According to r2SCAN with HSE06 band edges, O-site N in lead tellurite [P4$_1$, tetragonal] (site at 0.06 0.88 0.95, multiplicity 4, Wyckoff letter a) has a unpaired electrons (charge +2) of 1, a unpaired electrons (charge +1) of 0.00 and a unpaired electrons (charge -1) of 0.00.
At the HSE level, the thorium dioxide (331) surface [Fm$\bar{3}$m, cubic] (terminated by O over Th, from the bulk band edges) shows an electron affinity of 0.05 eV.
According to r2SCAN+rVV10, the BaLaAgTe$_3$ (011) surface [Cmcm, orthorhombic] (terminated by Ag over Te) has a filled surface states above valence top of 0.32 eV and a tensile surface stress averaged over directions of 0.7 N/m.
At the HSE level, a native Dy interstitial in hexagonal dysprosium oxide (remark: 4f levels left out) shows a transition level above valence band (+3/+2) of 4.25 eV, a transition level below conduction band (+3/+2) of 1.50 eV, a transition level above valence band (+2/+1) of 4.53 eV, a transition level below conduction band (+2/+1) of 1.22 eV, a transition level above valence band (+1/0) of 5.08 eV and a transition level below conduction band (+1/0) of 0.67 eV.
According to r²SCAN, an isolated Mo impurity in ZrSn$_2$ [Fddd, orthorhombic] (remark: it replaces Zr) has a heat of solution at saturation of 0.96 eV and a change of volume of -10.2 Å³ per solute atom.
At the r2SCAN+rVV10 with HSE06 band edges level, As-site Mo in InAsS$_4$ [I$\bar{4}$, tetragonal] shows a transition level above valence band (+1/0) of 1.41 eV, a transition level below conduction band (+1/0) of 1.52 eV, a transition level above valence band (0/-1) of 2.44 eV and a transition level below conduction band (0/-1) of 0.50 eV.
According to r²SCAN, the CaHgPb (10$\bar{1}$0) surface [P6$_3$/mmc, hexagonal] (terminated by half a layer of Ca over HgPb) has an outer atoms move out from slab middle (Ca) of -0.60 Å.
At the r2SCAN with HSE06 band edges level, Si-site As in Ba$_2$AgSi$_3$ [Fddd, orthorhombic] (16f site at (0.12, 0.47, 0.12), most favorable growth conditions for the defect) shows a formation energy with Fermi level in mid gap of 0.40 eV.